We ran r2SCAN on Cu$_3$Ca$_3$Ge in C2/m and found that its width of the hyperbolic frequency range is 0.00 eV and its interband ε$_2$ averaged over 800–2500 nm is 33.

When LaPd9Cu3 in C2/m is calculated with r2SCAN, the imaginary part of the dielectric constant due to interband transitions at 0.5 eV is 75, the imaginary part of the dielectric constant due to interband transitions at 0.75 eV is 49, the imaginary part of the dielectric constant due to interband transitions at 1 eV is 37, the imaginary part of the dielectric constant due to interband transitions at 1.25 eV is 28, the imaginary part of the dielectric constant due to interband transitions at 1.5 eV is 26 and the imaginary part of the dielectric constant due to interband transitions at 2 eV is 20.

When Mn$_5$V$_3$ in Cmmm is calculated with r2SCAN, the DOS(E$_F$) is 0.33 per eV per atom.

We ran r2SCAN on V$_2$LiKO$_6$ in C2/c and found that its electron mass 11° off the c-axis is 3.3 m0, its m$_e$*[010] is 12 m0 and its m$_e$* at 11° from the (100) plane normal is 26 m0.

When ZnFeO(BO3) in Pmc21 is calculated with r²SCAN+U, the second-order elastic constant C$_{44}$ is 90.1 GPa, the second-order elastic constant C$_{55}$ is 43.1 GPa and the second-order elastic constant C$_{66}$ is 50.6 GPa.

We ran r²SCAN+rVV10 on V$_2$NpRb$_3$Se$_6$ in C2/m and found that its atomic volume is 27 Å³ per atom.

When NaLa2RuO6 in P21/c is calculated with r2SCAN, the magnetization M is 0.0 μB/atom.

We ran r2SCAN on ZnAgAsS$_3$ in Cc and found that its calculated VBM–CBM gap is 2.3 eV.

When Al$_9$Ru$_2$Sr in P6/mmm is calculated with r2SCAN, the magnitude of the Ru quadrupole coupling constant is 47.7 MHz and the highest NQR transition frequency for Ru is 14.3 MHz.

When V$_4$CoCuO$_{12}$ in P1 is calculated with r²SCAN+U shifted to the HSE06 gap, the calculated onset–gap separation (E$_{onset}$ − E$_{gap}$) is 0.27 eV, the photon energy at which the direct absorption coefficient reaches 10 μm⁻¹ is 4.15 eV, the α$_{dir}$(589 nm) is 0.00 per μm and the maximum theoretical PV efficiency for a 0.5-micrometer-thick absorber (direct absorption only) is 4.4 %.

We ran HSE06 on BaCa2WN4 in Pmn21 and found that its calculated direct gap E$_g$^dir is 3.60 eV, its calculated E$_g$^SOC is 3.56 eV and its calculated direct band gap with SOC is 3.59 eV.

We ran r2SCAN on SrSnSe2F in P4/nmm and found that its imaginary part of the dielectric constant due to interband transitions at 3 eV is 6.4 and its imaginary part of the dielectric constant due to interband transitions at 5 eV is 6.0.

When MgV3O8 in C2/c is calculated with r²SCAN+U, the 3d orbital population per V atom (occupied states) is 2.9, the centroid of the occupied V 3d PDOS (E$_{VBM}$ = 0) is -4.39 eV, the 2p orbital population per O atom (occupied states) is 4.8 and the centroid of the occupied O 2p PDOS (E$_{VBM}$ = 0) is -3.73 eV.

When Ag5Al7 in Pm is calculated with r2SCAN, the E$_{form}$ is 0.0 eV/atom.

When CoPSe in P21/c is calculated with r²SCAN shifted to the HSE06 gap, the calculated onset–gap separation (E$_{onset}$ − E$_{gap}$) is 0.64 eV, the photon energy at which the direct absorption coefficient reaches 10 μm⁻¹ is 2.09 eV, the α$_{dir}$(589 nm) is 10 per μm and the maximum theoretical PV efficiency for a 0.5-micrometer-thick absorber (direct absorption only) is 15.2 %.

When PtPd$_3$Sb$_2$ in Cmc2$_1$ is calculated with HSE06, the calculated VBM–CBM gap is 0.0 eV.